Calculated properties

Task: estimate the BEEF-vdW on rescaled rev-vdW-DF2 geometries result for one hafnium atom incorporated on the cobalt sublattice of CoAl at 4.1 Å below the Al/Co-terminated (110) face (remark: the same calculation in rev-vdW-DF2 missed its lab check on pure metals).
Answer: energy to replace one cobalt atom with hafnium, using solid hafnium and ferromagnetic solid cobalt as reservoirs 2.60 eV

Task: estimate the DFT-r2SCAN result for boron-doped Ga₀.₇₅Sc₀.₂₅N, hexagonal BN-like polymorph with planarity enforced, 12.5% cation-site doping (stress-free, one quasi-random Ga30Sc12B6N48 cell) (remark: not checked against measurements).
Answer: lattice parameter a 3.302 Å and c lattice parameter 4.814 Å